[DFT-PBE] W4C3Si5 (Cm): ⟨d⟩ from the C site to its 10 NNs = 2.510 Å